Calculated properties

Task: estimate the DFT (r2SCAN) result for a magnesium-for-indium substitution paired with a silicon-for-indium substitution in zincblende indium monophosphide (F-43m, #216) (charge 0, Cs symmetry, local vibrational mode: the 4th highest of 12 found about its light atoms) (remark: further local modes may be missing).
Answer: fractional contribution of the defect's magnesium atom to the kinetic energy of the mode 0.42, greater of the fractional contributions to the mode kinetic energy from the 2 P neighbours 2.51 Å away from the Mg of the defect 0.23, mode KE fraction on one P at 2.51 Å from defect Mg (lower of 2 values) 0.22 and vibration angle of the defect's Mg atom from a ⟨110⟩ direction 1 deg

Q: What does DFT (r2SCAN) give for an arsenic-for-nitrogen substitution paired with a phosphorus-for-nitrogen substitution in wurtzite gallium mononitride (charge 0, C1 symmetry, local vibrational mode: the highest of 3, mainly a stretch of Ga-P, in a phonon gap)?
A: The fractional contribution of the defect's phosphorus atom to the kinetic energy of the mode is 0.74, the fraction of the mode's kinetic energy on a Ga atom 2.18 Å from the defect's P atom is 0.14, the fraction of the mode's kinetic energy on a Ga atom 2.21 Å from the defect's P atom is 0.04, the fraction of the mode's kinetic energy on a Ga atom 2.20 Å from the defect's P atom is 0.03 and the inclination to the c axis of the motion of the phosphorus atom in the defect is 57 deg.

Q: What does DFT (r2SCAN) give for a hafnium-for-lanthanum substitution paired with a silicon-for-lanthanum substitution in hexagonal lanthanum sesquioxide (charge +2, at a 4-fold site of O, C1 but nearly Cs symmetry, local vibrational mode: the highest of 4 found about its light atoms, mainly a stretch of O-Si)?
A: The fractional contribution of the defect's silicon atom to the kinetic energy of the mode is 0.47, the fraction of the mode's kinetic energy on one O atom 1.64 Å from the defect Si atom is 0.45, the fractional contribution to the mode's kinetic energy from the larger contributor of 2 oxygen atoms 1.66 Å from the defect's silicon is 0.03, the fraction of the mode's kinetic energy on an O atom 1.66 Å from the defect's Si (smaller fraction of 2 such atoms) is 0.03 and the inclination to the c axis of the motion of the silicon atom in the defect is 65 deg.

Q: What does DFT (r2SCAN) give for a fluorine-for-oxygen substitution paired with a silicon-for-hafnium substitution in hafnium(IV) oxide (HfO2) (Pca21, #29) (charge +1, at a 3-fold site of O, C1 symmetry, local vibrational mode: the highest of 3)?
A: The fractional contribution of the defect's silicon atom to the kinetic energy of the mode is 0.44, the fraction of the mode's kinetic energy on one O atom 1.62 Å from the defect Si atom is 0.36, the fraction of the mode's kinetic energy on one O atom 1.64 Å from the defect Si atom is 0.14 and the fraction of the mode's kinetic energy on one O atom 1.63 Å from the defect Si atom is 0.02.

Q: What does DFT (r2SCAN) give for a nitrogen-for-oxygen substitution paired with a zirconium-for-aluminum substitution in corundum (aluminum(III) oxide) (charge -1, C1 symmetry, local vibrational mode: the only one) (remark: may lie within the host's longitudinal optical band)?
A: The fractional contribution of the defect's nitrogen atom to the kinetic energy of the mode is 0.66, the fraction of the mode's kinetic energy on one Al atom 1.82 Å from the defect N atom is 0.07, the fraction of the mode's kinetic energy on one Al atom 1.85 Å from the defect N atom is 0.02 and the inclination to the c axis of the motion of the nitrogen atom in the defect is 45 deg.

Task: estimate the DFT (r2SCAN) result for Si on Ge's site next to Si on Ge's site in alpha-quartz GeO2 (P3121) (charge 0, C1 symmetry, local vibrational mode: the 7th highest of 16, shared by the defect's Si and Si, in a phonon gap).
Answer: fraction of the mode's kinetic energy on one of the two Si atoms of the defect 0.32, fraction of the mode's kinetic energy on the other of the two defect Si atoms 0.30, fraction of the mode's kinetic energy on an O atom 1.62 Å from the defect's Si (largest fraction among 3 such atoms) 0.16, fraction of the mode's kinetic energy on an O atom 1.63 Å from the defect's Si (largest fraction among 3 such atoms) 0.05, KE(O)/KE(mode) for O at 1.62 Å from defect Si (2nd highest ratio of 3 such atoms) 0.04 and proportion of the vibrational mode's kinetic energy carried by an O neighbour 1.62 Å away from the Si of the defect (3rd greatest share of 3 such neighbours) 0.03

Q: What does DFT (r2SCAN) give for a beryllium-for-gallium substitution paired with a tin-for-gallium substitution in zincblende gallium monoarsenide (charge 0, Cs symmetry, local vibrational mode: the 3rd highest of 3)?
A: The fractional contribution of the defect's beryllium atom to the kinetic energy of the mode is 0.93, the fraction of the mode's kinetic energy on one As atom 2.30 Å from the defect Be atom is 0.04 and the vibration angle of the defect's Be atom from a ⟨111⟩ direction is 14 deg.